Calculated properties

HSE06 gives a Vac_O-C_Al pair in alpha-Al2O3 (space group R-3c, #167) (M_tot = 0 μ_B at q = +1, M_tot = 1 μ_B at q = 0, metastable state at q = 0) (remark: one charge is never the lowest (negative U)) a trap level Et − Ev (0/+) of 4.79 eV and a trap depth Ec − Et (0/+) of 3.32 eV.
r²SCAN predicts that the point defect Pt_Ga in GaP (total magnetization (μB): 1 for q = -2, 0 for q = -3) (remark: this method missed its lab check) has a trap level Et − Ev (3-/2-) of 1.76 eV and a trap depth Ec − Et (3-/2-) of 0.09 eV.
r2SCAN+rVV10 with HSE06 band edges + a hydrogenic model with r2SCAN's band mass gives the point defect Y_Pb in rock-salt PbS (remark: spin-orbit coupling matters here, and is left out; this method missed its lab check) a trap level Et − Ev (0/+) of 0.80 eV and a trap depth Ec − Et (0/+) of 0.00 eV.
HSE06 predicts that Pd on Zn's site in Zn4SeS3 (space group P-43m) (an ordered alloy) (remark: less sure for a partly filled d or f shell; the host's gap may be too narrow) has a trap level Et − Ev (0/+) of 0.41 eV, a trap depth Ec − Et (0/+) of 2.62 eV, a trap level Et − Ev (-/0) of 1.46 eV and a trap depth Ec − Et (-/0) of 1.58 eV.
HSE06 gives an O_i-Sn_In pair in InGaZnO4 (space group P2/m, #10) (with an ordered cation distribution, In sublattice site surrounded by 6 O at 2.19 Å on average, net spin moment 1 μB when the charge is 0 and 0 μB when it is -1) (remark: one charge is never the lowest (negative U); it has rearranged away from the named sites; the pair isn't bound at some charges) a trap level Et − Ev (-/0) of 2.15 eV and a trap depth Ec − Et (-/0) of 0.87 eV.
r2SCAN+rVV10 with HSE06 band edges predicts that the point defect La_Mo in 2H-MoTe2 (remark: less sure for a partly filled d or f shell; a charge may not be stable; this method missed its lab check) has a trap level Et − Ev (3-/2-) of 1.04 eV and a trap depth Ec − Et (3-/2-) of 0.15 eV.
DD-r2SCAN gives the point defect Rh_i in GaAs (energetically preferred configuration in each charge state) a trap level Et − Ev (-/0) of 0.98 eV, a dε(0/-1)/dP, referenced to the VBM of 7 meV/GPa and a ∂(E_CBM − ε(0/-1))/∂P of 107 meV/GPa.
G0W0@r2SCAN + r2SCAN relaxation energies gives Nb on Al's site in GaAl7N8 (space group Cm) (an ordered alloy, on the 4b site with 4 N neighbours at a mean 1.89 Å) (remark: less sure for a partly filled d or f shell; the host's gap may be too narrow; a doubtful quasiparticle; not converged with the cell's size; not checked against measurements) a trap level Et − Ev (+/2+) of 3.04 eV.
G0W0@r2SCAN + r2SCAN relaxation energies predicts that the point defect Si_i in zinc-blende ZnS (space group F-43m, #216) (remark: a lower state may be missing; the host's gap may be too narrow; not converged with the cell's size; not checked against measurements) has a trap level Et − Ev (-/0) of 3.18 eV.
HISS predicts that C on O's site next to a vacancy of O in alpha-quartz SiO2 (space group P3221) (net spin 1 μB at charge +1 and 2 μB at charge 0) (remark: the spin is unsure; this method missed its lab check) has a trap level Et − Ev (0/+) of 4.45 eV and a trap depth Ec − Et (0/+) of 4.53 eV.
HSE06 gives the point defect W_i in ordered GeSe0.75S0.25 (space group P-1, #2) (chemically ordered alloy) (remark: a lower state may be missing; spin-orbit coupling matters here, and is left out; less sure for a partly filled d or f shell; this method missed its lab check) a trap level Et − Ev (2-/0) of 1.08 eV and a trap depth Ec − Et (2-/0) of 0.39 eV.
HSE06 gives the point defect Au_i in hafnon (HfSiO4) (remark: a lower state may be missing; spin-orbit coupling matters here, and is left out; the carriers may be the host's own; less sure for a partly filled d or f shell; the host's gap may be too narrow; this method missed its lab check) a trap level Et − Ev (2+/3+) of 1.10 eV, a trap depth Ec − Et (2+/3+) of 6.14 eV, a trap level Et − Ev (+/2+) of 1.65 eV, a trap depth Ec − Et (+/2+) of 5.59 eV, a trap level Et − Ev (-/+) of 4.52 eV and a trap depth Ec − Et (-/+) of 2.73 eV.
DD-r2SCAN gives the point defect Mg_C in cubic diamond (C) (total magnetization (μB): 3 for q = +1, 2 for q = 0) a trap level Et − Ev (0/+) of 1.45 eV and a trap depth Ec − Et (0/+) of 4.13 eV.
r2SCAN with HSE06 band edges + a polaron self-interaction correction predicts that the point defect Cd_Ge in α-quartz GeO2 (remark: the host's gap may be too narrow; the carriers probably lie mostly on the host's atoms) has a trap level Et − Ev (2-/-) of 3.50 eV and a trap depth Ec − Et (2-/-) of 1.99 eV.
r2SCAN+rVV10+SOC predicts that interstitial H inside the layer in free-standing monolayer GaS (remark: such values missed their lab check) has a trap level Et − Ev (-/+) of 1.57 eV, a trap depth Ec − Et (-/+) of 1.23 eV and a (+1/-1) charge transition level relative to the vacuum level of -4.92 eV.
r2SCAN with HSE06 band edges gives interstitial F in MgZn3Se4 (space group P-43m) (an ordered alloy) (remark: a lower state may be missing; the host's gap may be too narrow) a trap level Et − Ev (-/+) of 0.52 eV and a trap depth Ec − Et (-/+) of 2.12 eV.
DD-r2SCAN predicts that the point defect Os_Ti in tetragonal SrTiO3 (space group I4/mcm, #140) (total magnetization (μB): 2 for q = 0, 1 for q = -1) (remark: depends on the cell's size; may include a distortion of the host itself) has a trap level Et − Ev (-/0) of 3.11 eV and a trap depth Ec − Et (-/0) of 0.64 eV.
HSE06 gives K on Ga's site in β-Ga2O3 (space group C2/m) (on the Ga site with 6 O neighbours at a mean 2.00 Å, net spin 0 μB at charge 0 and 1 μB at charge -1) (remark: one charge is never the lowest (negative U)) a trap level Et − Ev (-/0) of 1.68 eV and a trap depth Ec − Et (-/0) of 2.53 eV.
HSE06 gives a freestanding buckled arsenene monolayer with one adsorbed Al atom (remark: such values missed their lab check) a trap level Et − Ev (0/+) of 1.16 eV, a trap depth Ec − Et (0/+) of 1.11 eV, a (+1/0) charge transition level relative to the vacuum level of -4.70 eV, a trap level Et − Ev (-/0) of 1.83 eV, a trap depth Ec − Et (-/0) of 0.45 eV and a (0/-1) charge transition level relative to the vacuum level of -4.03 eV.
r²SCAN gives the point defect Bi_Si in Si2N2O (space group Cmc21, #36) (total magnetization (μB): 1 for q = 0, 0 for q = -1) (remark: this method missed its lab check) a trap level Et − Ev (-/0) of 1.87 eV and a trap depth Ec − Et (-/0) of 3.75 eV.
HSE06 predicts that the point defect Fe_Al in rhombohedral perovskite LaAlO3 (energetically preferred configuration in each charge state) (remark: not checked against measurements) has a trap level Et − Ev (-/0) of 3.70 eV.
HSE06 gives the point defect Fe_i in YAG (Y3Al5O12) (space group Ia-3d, #230) (remark: a lower state may be missing; less sure for a partly filled d or f shell; the host's gap may be too narrow; this method missed its lab check) a trap level Et − Ev (-/0) of 6.09 eV and a trap depth Ec − Et (-/0) of 0.20 eV.
HSE06 predicts that the point defect Be_W in WO3 (space group P21/c, #14) (remark: the host's gap is unsure) has a trap level Et − Ev (4-/-) of 1.99 eV and a trap depth Ec − Et (4-/-) of 1.18 eV.
dielectric-dependent range-separated hybrid r2SCAN gives an adatom of N on free-standing monolayer 1T-SnSe2 (remark: depends on the cell's size; the same atoms are lower as another defect; such values missed their lab check) a trap level Et − Ev (-/0) of 1.81 eV, a trap depth Ec − Et (-/0) of 0.55 eV and a (0/-1) charge transition level relative to the vacuum level of -5.23 eV.